Computed values

Formula & Symmetry & Case & Theory & Remark & Formation energy [eV per atom] \\
\hline
La2Pt8NiPd & P-6m2 & - & r2SCAN & - & -0.77 \\
ZrCuGa & Pnma, #62 & - & GAM & doubtful: it includes the strain energy of another functional's geometry & -0.43 \\
La3P2S & P-3m1 & - & r2SCAN & - & -2.09 \\
LaScTiIr$_{2}$ & I$\bar{4}$m2, #119 & - & PBEsol & - & -0.72 \\
Co$_{3}$Ni$_{4}$Al$_{7}$ & P4mm, #99 & - & r2SCAN & - & -0.63 \\
Pd$_{7}$Sn$_{4}$Pb$_{4}$ & Pm, #6 & - & N12 & doubtful: it includes the strain energy of another functional's geometry & -0.37 \\
Ru2PtNi & R3m & - & r2SCAN & - & 0.07 \\
SnGe3 & R-3 & - & r2SCAN & - & 0.16 \\
TaNb$_{4}$Se$_{2}$S$_{2}$ & C2/m, #12 & - & PBEsol & - & -0.88 \\
SiTeI & C2/m, #12 & - & r2SCAN & doubtful: it includes the strain energy of another functional's geometry & -0.30 \\
TlCdInBr$_{6}$ & P312, #149 & - & r2SCAN & - & -1.14 \\
LaLu$_{7}$Si$_{8}$O$_{28}$ & P1, #1 & - & PBEsol & - & -3.25 \\
HgPtCl$_{6}$ & C2/m, #12 & - & vdW-DF2 & doubtful: it includes the strain energy of another functional's geometry & -0.63 \\
Rh$_{5}$Ge$_{2}$Si & Pbam, #55 & - & HSE06 & doubtful: it includes the strain energy of another functional's geometry & -0.79 \\
Ta$_{3}$W$_{2}$Ru & P4/mmm, #123 & - & PET-OMAD-S (machine-learned potential) & - & -0.21 \\
WSnS$_{4}$ & C2/m, #12 & isolated sheet, 1 monolayer & SCAN+rVV10 & doubtful: it includes the strain energy of another functional's geometry & -0.29 \\
Sc$_{3}$SbSe$_{2}$ & C2/c, #15 & - & r2SCAN+SOC & doubtful: it includes the strain energy of another functional's geometry & -1.58 \\
TiMo2Al2 & P4/mbm & - & SevenNet-0 (machine-learned potential) & doubtful: it relaxed to a cell whose proportions differ from the given one's by over 8% & -0.21 \\
ordered NbAs$_{0.375}$P$_{0.625}$ & Pmm2, #25 & - & PBEsol & - & -0.97 \\
CaZrN$_{2}$ & Imma, #74 & - & optB86b-vdW & doubtful: it includes the strain energy of another functional's geometry & -1.65 \\
plumboselite (Pb$_{3}$SeO$_{5}$) & - & isolated sheet, 1 monolayer & r2SCAN & doubtful: it includes the strain energy of another functional's geometry & -1.12 \\
YNpSb$_{2}$ & P4/mmm, #123 & - & PBEsol & - & -0.57 \\
MgZr$_{6}$Bi$_{2}$ & P$\bar{6}$2m, #189 & - & SevenNet-0 (machine-learned potential) & - & -0.14 \\
Sc5Ru4In & P4/mmm & - & vdW-DF2 & doubtful: it includes the strain energy of another functional's geometry & -0.62 \\